First-principles data

- Hf2S3Se, sheet: DFT-PBEsol ionization energy 5.92 eV
- ordered MoS1.5Se0.5, two-dimensional structure: DFT-PBE (remark: doubtful) ionization energy 5.52 eV
- GeSSe, sheet, +1.5% biaxial strain in its plane: DFT (LDA) (remark: doubtful) ionization energy 6.18 eV
- Bi2PbTe4, two-dimensional structure: DFT-PBEsol ionization energy 5.42 eV
- antimony telluride, two-dimensional structure, uniaxially strained by -0.8% along a shortest lattice vector: DFT-PBEsol ionization energy 4.92 eV
- PbS2Se2Sn3, two-dimensional structure, in-plane strain: -0.75%, biaxial: DFT-PBEsol (remark: doubtful) ionization energy 4.37 eV
- Mg2OSe6Sn, two-dimensional structure: PBE+D3 (remark: doubtful) ionization energy 6.09 eV
- arsenic trisulfide, two-dimensional structure, uniaxially strained in-plane by +1%, normal to a shortest lattice vector: HSE06@PBE ionization energy 6.23 eV
- molybdenum ditelluride, two-dimensional structure: DFT-PBEsol ionization energy 4.93 eV
- SnGaSbTe4, sheet: BLYP (remark: doubtful: the k-points may have missed a band edge, or a crossing of bands) ionization energy 4.72 eV
- CrO6W, two-dimensional structure, in-plane strain: +1%, biaxial: DFT-PBEsol (remark: doubtful) ionization energy 8.99 eV
- Br6CdNi2, two-dimensional structure, uniaxially strained in-plane by +2%, normal to a shortest lattice vector: DFT (LDA) ionization energy 6.00 eV
- AlSe, sheet, +1.5% uniaxial strain along a shortest lattice vector: PBEsol+D3(BJ) ionization energy 5.09 eV
- BiS6Sb3, two-dimensional structure: DFT-HSE06 (remark: doubtful) ionization energy 5.94 eV
- ordered SnS1.5Se0.5, two-dimensional structure, uniaxially strained by +3% along a shortest lattice vector: DFT (LDA) ionization energy 6.57 eV
- lithium tetrachloroaluminate, two-dimensional structure: DFT-PBE ionization energy 7.62 eV
- ordered AlSe0.5S0.5, two-dimensional structure: HSE06@PBE (remark: doubtful) ionization energy 6.48 eV
- Ge3O9Sb2, two-dimensional structure, εyy = +1.5%, other strain components zero, y in-plane and ⊥ shortest lattice vector: PBE0@PBE ionization energy 7.76 eV
- tungsten ditelluride, two-dimensional structure: HSE06@PBE ionization energy 4.81 eV
- AgBiP2S6, two-dimensional structure, lattice parameters set to AgP2BiSe6 values: DFT-r2SCAN (remark: doubtful: a control may not isolate what it is meant to, or may not be quite as described) ionization energy 6.81 eV
- HPS3Sn, two-dimensional structure: DFT (LDA) ionization energy 5.93 eV
- germanium selenide, two-dimensional structure, in-plane strain: +1%, biaxial: DFT (LDA) (remark: doubtful) ionization energy 5.92 eV
- Zr2PtSe6, sheet, on the lattice of HfZr2Se6: DFT (LDA) ionization energy 5.74 eV
- ZrSnS4, sheet, +1.6% uniaxial strain in its plane, at right angles to a shortest lattice vector: DFT-PBEsol ionization energy 6.50 eV